DFT-PBEsol gives a neutral P vacancy in orthorhombic Zr$_{4}$PN$_{2}$ (Cmcm) (28-atom cell, from the pure elements) a formation energy of 3.44 eV. DFT-HSE06 predicts that the (010) face of monoclinic PbCd$_{2}$SeTe$_{2}$ (Cm) (6.8 Å film) has an average nearest-neighbour interatomic distance of 2.754 angstrom, a separation of the film's two opposite outermost atomic planes of 5.124 angstrom and a min. internuclear distance of 2.622 angstrom. DFT-HSE06 predicts that hexagonal Ti$_{3}$ZnN$_{2}$ (P6$_{3}$/mmc) has an electronic density of states near the Fermi level (within about 0.4 eV) of 0.367 states/eV per atom. DFT-HSE06 gives triclinic Ba$_{2}$CaB$_{2}$Se$_{2}$S$_{4}$ (P$\bar{1}$) an average Se nearest-neighbor distance of 1.967 angstrom. DFT-PBEsol predicts that the (0001) face of trigonal Ca$_{6}$Sn$_{2}$O (P$\bar{3}$m1) (11.3 Å film) has a work function Φ of 3.28 eV. r2SCAN+rVV10 predicts that substitutional Fe on the Ti site (6-fold site) in η-Ti$_{4}$Cu$_{2}$O (1 in 16) (remark: doubtful: the cells may be in different spin or electronic states, so their differences needn't come from the stated change) has an electronic density of states near the Fermi level (within about 0.4 eV) of 0.656 states/eV per atom, a near-E$_{F}$ spin polarization of -1.78 % and a net spin magnetic moment per cell of 2.975 Bohr magnetons. DFT-r2SCAN predicts that substitutional P on the Te site in trigonal La$_{6}$IrTe$_{2}$ (P31m) (1 in 6) has an electronic density of states near the Fermi level (within about 0.4 eV) of 0.998 states/eV per atom. DD-RSH-CAM gives a neutral Rb vacancy in Rb2MgCdF6 (Fm-3m) (30-atom cell) (remark: doubtful: the run may have ended in a false, metastable or unconverged electronic or spin state) a calculated largest gap near E$_{F}$ of 8.714 eV, a calculated E$_{LUMO}$ − E$_{HOMO}$ of 0.000 eV and a largest local spin magnetic moment μ$_{spin}$ of 0.131 Bohr magnetons. DFT-r2SCAN gives NbRuRhAl (P4mm) a ΔH$_{f}$ of -0.69 eV/atom. DFT (LDA) predicts that orthorhombic Ca$_{3}$Al$_{2}$Si$_{2}$ (Immm) (remark: doubtful: it includes the strain energy of another functional's geometry) has a ΔH$_{f}$ of -0.47 eV/atom. MACE-MPA-0 (machine-learned potential) gives Sc3NiZn2 (P4/mmm) a bulk modulus B$_{0}$ of 78 GPa. DFT-r2SCAN predicts that SrSn2O3 (Cmcm) has a ΔH$_{f}$ of -1.99 eV/atom. DD-PBE0 gives neutral W on the Na site (site 2 of 3) in triclinic Na$_{3}$LiWO$_{5}$ (P$\bar{1}$) (40-atom cell) (remark: doubtful) a calculated largest gap near E$_{F}$ of 3.180 eV. DFT-HSE06 predicts that a (100) surface slab of MgSnP (about 9 Å thick (on the ordered crystal's own axes), with In for the outermost Mg) has a calculated band-gap energy of 0.00 eV. mBEEF gives substitutional Sb on the Co site in ε-Co$_{3}$N (1 in 18) (remark: doubtful: it includes the strain energy of another functional's geometry) a ΔE$_{sub}$ of 0.49 eV. DFT-PBEsol predicts that substitutional Mn on the Ir site in tetragonal IrNi$_{2}$Zn$_{4}$ (I4/mmm) (1 in 4) has a ΔE$_{sub}$ of 1.32 eV. DFT-r2SCAN gives substitutional Ga on the Si site in wurtz-stannite Ag$_{2}$CdSiS$_{4}$ (1 in 4) a ΔE$_{sub}$ of 0.85 eV. DFT-r2SCAN gives substitutional Ag on the Cu site in monoclinic Pd$_{3}$CuGa$_{2}$ (C2/c) (1 in 4) an electronic density of states near the Fermi level (within about 0.4 eV) of 0.253 states/eV per atom. r2SCAN+D3(BJ) predicts that tetragonal LaSc$_{3}$Zn$_{4}$ (P4/mmm) has an electronic density of states near the Fermi level (within about 0.4 eV) of 0.826 states/eV per atom. DFT-r2SCAN gives monoclinic Hf$_{2}$Zr$_{2}$C (C2/m) a calculated band-gap energy of 0.00 eV. DFT-r2SCAN gives a neutral V vacancy (site 3 of 5) in V12Al3Ge (Pmmm) (32-atom cell, from the pure elements) a formation energy of 2.66 eV. DFT-r2SCAN gives a neutral Zn vacancy in cubic Zn$_{4}$SSe$_{3}$ (P$\bar{4}$3m) (32-atom cell) an average nearest-neighbor outward relaxation at the defect site of -0.077 angstrom and a largest displacement magnitude among host-lattice atoms of 0.108 angstrom. r2SCAN+D3(BJ) gives a sheet of Zr2TaSnSe8 (Pm) (1 layer) an electronic density of states near the Fermi level (within about 0.2 eV) of 0.250 states/eV per atom. HSE12s predicts that the (010) surface of SrCa3Zn (Cm) (4.1 Å film) has a calculated band-gap energy of 0.00 eV. DFT (LDA) predicts that a (100) surface slab of Y$_{2}$Ge$_{3}$N$_{4}$O$_{3}$ (about 8 Å thick (on the ordered crystal's own axes), with P for the outermost N) has an ionization potential (IP) of 5.45 eV. HISS predicts that the (010) face of rhombohedral CdGa$_{4}$Bi$_{4}$S (R3m) (6.6 Å film) has a conduction band minimum below the vacuum level of 4.01 eV. DFT-PBEsol gives neutral Mn on the P site in tetragonal BaMnPF (P4/nmm) (32-atom cell) (remark: doubtful) a net spin magnetic moment per cell of 9.762 Bohr magnetons. mBEEF gives orthorhombic Ta$_{4}$CrMn (Amm2) (remark: doubtful: it includes the strain energy of another functional's geometry) a ΔH$_{f}$ of 0.06 eV/atom. DFT-PBEsol predicts that substitutional Br on the Se site (site 4 of 6) in monoclinic BiSb$_{3}$Se$_{6}$ (P2$_{1}$/m) (1 in 24) (remark: doubtful) has a ΔE$_{sub}$ of -0.14 eV. DFT-r2SCAN gives a neutral In vacancy (site 2 of 4) in In8P5As2Sb (Amm2) (32-atom cell, from the pure elements) (remark: doubtful) a formation energy of 2.69 eV. SOGGA11 gives Be2Si2As3P (Pm) a volume of 18.3 Å^3/atom. DFT-HSE06 predicts that a neutral Sn-on-Pt antisite in NbSnPt2S8 (C2/m) (24-atom cell, from the pure elements) (remark: doubtful: it includes the strain energy of another functional's geometry) has a formation energy of 0.01 eV.